First-principles data

We ran r2SCAN on Cu1 Sn6 Y2 [Cmmm] and found that its orbital-resolved DOS at EF for Y 4d (eV⁻¹ per Y atom) is 0.36, its orbital-resolved DOS at EF for Cu 3d (eV⁻¹ per Cu atom) is 0.070, its orbital-resolved DOS at EF for Sn 5s (eV⁻¹ per Sn atom) is 0.043 and its orbital-resolved DOS at EF for Sn 5p (eV⁻¹ per Sn atom) is 0.23.
We ran r2SCAN+rVV10 on As4 Ba4 Mn1 [P42/nmc] and found that its minimum Mn–As interatomic distance is 2.45 Å and its minimum Ba–Mn interatomic distance is 3.35 Å.
When Mn3 Pd5 Sn2 [R-3m] is calculated with r2SCAN, the number of 3d electrons per manganese atom in filled states is 5.4, the barycentre of the filled part of the Mn 3d band referenced to the Fermi energy is -3.45 eV, the number of 4d electrons per palladium atom in filled states is 9.4, the barycentre of the filled part of the Pd 4d band referenced to the Fermi energy is -3.48 eV, the number of 5s electrons per tin atom in filled states is 1.4 and the barycentre of the filled part of the Sn 5s band referenced to the Fermi energy is -8.40 eV.
When Mn1 Ti1 V1 [Imma] is calculated with r2SCAN, the normalized volume derivative of the magnetic moment, (V/M)(dM/dV) is 2.78 and the bulk modulus is 109 GPa.
We ran r2SCAN on Mo9Se11 [P63/m] and found that its mean Bader charge on molybdenum atoms is 0.81 e and its mean Bader charge on selenium atoms is -0.66 e.
We ran r2SCAN+rVV10 on Ba2 Ge1 H1 Li1 [P21/m] and found that its number of 1s electrons per hydrogen atom in filled states is 1.6 and its VBM-referenced center of mass of the occupied H 1s partial DOS is -3.91 eV.
We ran HSE06 on Cd2 Na2 O3 [P21/c] and found that its computed Eg (direct) is 1.51 eV and its computed fundamental gap including spin–orbit effects is 1.51 eV.
When As1 Cl2 Rh1 [P3m1] is calculated with r2SCAN+rVV10 shifted to the HSE06 gap, the computed absorption onset relative to the band gap is 0.40 eV, the photon energy hν at the 10 per micron onset of direct absorption is 3.06 eV, the α_dir(589 nm) is 0.00 per μm and the ideal solar cell efficiency η (thickness L = 0.5 μm, direct absorption) is 5.1 %.